* Ge5Te6 (space group R-3m): vdW-DF-cx ΔHf -0.08 eV atom⁻¹
* BaMn2As2 (space group P-3m1), (10-12) surface: DFT-r2SCAN (remark: may be polar) E_surf 0.83 J/m2
* La4Ti5Si4O22 (space group C2/m), (20-1) surface: DFT-r2SCAN E_surf 1.38 J/m2
* KBa4O5 (space group Immm), (103) surface: r2SCAN+rVV10 E_surf 0.55 J/m2
* LaPt5 (space group P6/mmm): DFT-r2SCAN ΔHf -0.82 eV atom⁻¹
* Cu6CdFe2Sn3S12 (space group I-4): Boltzmann equation in r2SCAN (remark: without scattering by spins) ratio of maximum to minimum directional lattice thermal conductivity at room temperature from the Boltzmann transport equation with the r2SCAN functional 1.22, lowest directional κL at room temperature (r2SCAN, phonon BTE) 4.57 W/m·K, average lattice thermal conductivity at room temperature (r2SCAN) 5.24 W/m·K
* Ho2Ni2Cd3 (space group Cmmm), (061) surface, ISPIN = 1: DFT-r2SCAN workfunction 3.64 eV
* AgCuHgGeSe4 (space group I-4), temperature: 300: Boltzmann equation in r2SCAN+rVV10 (remark: without scattering by electrons) average κ_lat (r2SCAN+vdW, 300 K) 0.41 W/m·K, lowest directional κL at room temperature (r2SCAN, phonon BTE) 0.35 W/m·K, ratio of maximum to minimum directional lattice thermal conductivity at room temperature from the Boltzmann transport equation with the r2SCAN functional 1.27
* Sc5As4S (space group Immm): DFT-r2SCAN crystal density 4.63 g/cm^3, formation energy ΔEcp relative to the most competing phases 3 meV per atom, cohesive energy per atom 5.18 eV atom⁻¹, electronic DOS g(EF) 0.20 per eV per atom
* MnSb2Se4 (space group C2/m): r2SCAN+rVV10 maximum local magnetic moment 4.36 μB, volume magnetization μ0M 0.00 T, energy of the lowest non-ferromagnetic order relative to the ferromagnetic state -13 meV per magnetic atom
* Ba2PCl (space group R-3m): PBEsol, with the gap widened to HSE06's ε∞ (scissor-corrected to the HSE06 gap) 5.0, static relative permittivity εr with the bandgap opened to match HSE06 18.8
* Y6In2O (space group Fm-3m): r2SCAN+rVV10, for the best-conducting or the mean polarisation (remark: above a zero of ε1 at 0.36 eV that is too damped to count) energy of the first plasmon for the polarisation of highest conductivity or averaged over polarisations 13.15 eV
* Ta2Co (space group I4/mcm), (211) surface, ISPIN = 1: DFT-r2SCAN workfunction 4.42 eV
* chalcopyrite MgGeAs2: Boltzmann equation in r2SCAN r2SCAN BTE coherent share of κ_lat at room temperature 0.97 %, ratio of maximum to minimum directional lattice thermal conductivity at room temperature from the Boltzmann transport equation with the r2SCAN functional 1.12, minimum over directions of the r2SCAN lattice thermal conductivity (LTC) at room temperature 15.2 W/m·K, average phonon linewidth-to-frequency ratio at room temperature from the Boltzmann transport equation with r2SCAN 0.60 %, mean κ_lat at room temperature obtained by solving the phonon Boltzmann equation with r2SCAN force constants 15.85 W/m·K
* Li2Zn3Ti6O16 (space group P2_1): DFT-HSE06 frequency of the highest optical mode at Γ calculated with the HSE06 hybrid functional, neglecting LO–TO splitting 763 cm^-1, integrated molar absorption coefficient of the strongest IR line at the HSE06 level 1930 km/mol per formula unit, HSE06 total integrated infrared absorption intensity per unit volume 106.06 km/mol per Å³, HSE06 IR intensity ratio I_max/ΣI 6 %
* Y3InN (space group Pm-3m), (210) surface: DFT-r2SCAN workfunction 3.23 eV